DFT results

Pt4ZnAl3 [I4/mmm]; vdW-DF3-opt1 (remark: doubtful: it includes the strain energy of another functional's geometry); formation energy from the elements -0.8 eV per atom
TiWB2 [Amm2]; rVV10 (remark: doubtful: it includes the strain energy of another functional's geometry); formation energy from the elements -0.7 eV per atom
Ba<sub>2</sub>SrAu<sub>6</sub> [P6/mmm]; DFT-r2SCAN; formation energy from the elements -0.8 eV per atom
ordered ZrIBr<sub>0.75</sub>Cl<sub>0.25</sub> [P1]; r2SCAN+D3(BJ)-ATM; formation energy from the elements -1.5 eV per atom